Computed values

r2SCAN predicts that Cu₂BeGeS₄ (I-42m, tetragonal) has a B0 of 89 GPa.